Simulation summary

| crystal | symmetry | case | method | LDA energy relative to the mixture of competing phases [meV/atom] |
|---|---|---|---|---|
| NbCoB | P6̄2m | compare: mixture | LDA against the same mixture relaxed again | -66 |
| ThGaSi | I41md | compare: mixture | LDA against the same mixture relaxed again | 31 |